DFT results

r2SCAN+U run on vanadium dioxide (VO2) (P-62c) finished: largest atomic moment = 0.78 μB, magnetisation = 0.20 T, lead of parallel spins over the best other order = 10 meV per magnetic atom
r2SCAN+U run on cobalt hexafluorozirconate (CoZrF6) (P-1) finished: largest atomic moment = 2.66 μB, magnetisation = 0.29 T, lead of parallel spins over the best other order = 0.0 meV per magnetic atom
r2SCAN+U run on ZnNi2(BO3)2 (Pnnm) finished: largest atomic moment = 1.72 μB, magnetisation = 0.00 T, lead of parallel spins over the best other order = -7 meV per magnetic atom
r2SCAN+rVV10 run on CrThS3 (Pnma) finished: largest atomic moment = 3.23 μB, magnetisation = 0.00 T, lead of parallel spins over the best other order = -13 meV per magnetic atom
r²SCAN run on La3Y5Mg5Zn2 (I4mm) finished: largest atomic moment = 0.22 μB, magnetisation = 0.04 T, size of the spin polarisation at Fermi level = 2 %, lead of parallel spins over the best other order = 0.0 meV per magnetic atom
r2SCAN+U run on NiPd2F6 (P312) finished: largest atomic moment = 1.73 μB, magnetisation = 0.20 T, lead of parallel spins over the best other order = -74 meV per magnetic atom
PBE run on Pd2VGa (I4/mmm) finished: largest atomic moment = 1.84 μB, magnetisation = 0.00 T, size of the spin polarisation at Fermi level = 0.0 %, lead of parallel spins over the best other order = -27 meV per magnetic atom
r2SCAN+U run on double perovskite Tl2NiMnO6 finished: largest atomic moment = 2.77 μB, magnetisation = 0.53 T, lead of parallel spins over the best other order = 6 meV per magnetic atom
r²SCAN run on Ca3EuN2H2 (C2/m) (remark: the magnetic order is undecided) finished: largest atomic moment = 6.57 μB, magnetisation = 0.63 T, size of the spin polarisation at Fermi level = 99 %, lead of parallel spins over the best other order = 3 meV per magnetic atom
r2SCAN+rVV10 run on GdAc2O4Br (P4/mmm) (remark: the magnetic order is undecided) finished: largest atomic moment = 6.91 μB, magnetisation = 0.51 T, lead of parallel spins over the best other order = 0.0 meV per magnetic atom
r²SCAN run on europium(II) carbonate (EuCO3) (P21/m) (remark: the magnetic order is undecided) finished: largest atomic moment = 6.76 μB, magnetisation = 1.24 T, lead of parallel spins over the best other order = 1 meV per magnetic atom
r²SCAN run on Ti10Sn7 (P-31m) finished: largest atomic moment = 0.63 μB, magnetisation = 0.00 T, size of the spin polarisation at Fermi level = 0.0 %, lead of parallel spins over the best other order = -1 meV per magnetic atom
r2SCAN+rVV10 run on Mg4CrAsSe3 (P4/nmm) finished: largest atomic moment = 3.31 μB, magnetisation = 0.00 T, lead of parallel spins over the best other order = -454 meV per magnetic atom
r2SCAN+U+rVV10 run on TlMoBr2Cl4 (C2) finished: largest atomic moment = 2.11 μB, magnetisation = 0.00 T, lead of parallel spins over the best other order = -19 meV per magnetic atom
r²SCAN run on Y2MnRuO6 (P21/c) finished: largest atomic moment = 2.82 μB, magnetisation = 0.31 T, lead of parallel spins over the best other order = 23.2 meV per magnetic atom
r2SCAN+U run on BiMnF8 (Cmmm) finished: largest atomic moment = 3.12 μB, magnetisation = 0.00 T, lead of parallel spins over the best other order = -28 meV per magnetic atom
r2SCANh run on CsRu(PO4)2 (C2/m) finished: largest atomic moment = 1.54 μB, magnetisation = 0.00 T, lead of parallel spins over the best other order = -46 meV per magnetic atom
r2SCAN+U+rVV10 run on Cs2VO3 (Cmcm) (remark: the magnetic order is undecided) finished: largest atomic moment = 0.75 μB, magnetisation = 0.10 T, lead of parallel spins over the best other order = 0.0 meV per magnetic atom
HSE06 run on Y2Cr2O7 (I41/a) finished: largest atomic moment = 1.72 μB, magnetisation = 0.38 T, lead of parallel spins over the best other order = 15 meV per magnetic atom
r²SCAN run on K2HgPdF6 (Fm-3m) finished: largest atomic moment = 1.31 μB, magnetisation = 0.00 T, lead of parallel spins over the best other order = -68 meV per magnetic atom
PBE run on CrMn3B4 (Pm) finished: largest atomic moment = 1.77 μB, magnetisation = 1.04 T, size of the spin polarisation at Fermi level = 38 %, lead of parallel spins over the best other order = 34 meV per magnetic atom
r²SCAN run on CePd4Al4 (P4/nmm) finished: largest atomic moment = 0.98 μB, magnetisation = 0.00 T, size of the spin polarisation at Fermi level = 0.0 %, lead of parallel spins over the best other order = -8 meV per magnetic atom
r²SCAN run on V5Co2Ir (P-4m2) finished: largest atomic moment = 1.10 μB, magnetisation = 0.00 T, size of the spin polarisation at Fermi level = 0.0 %, lead of parallel spins over the best other order = -4.9 meV per magnetic atom
r2SCAN+U run on MgAlCrO4 (P4122) finished: largest atomic moment = 2.42 μB, magnetisation = 0.00 T, lead of parallel spins over the best other order = -27 meV per magnetic atom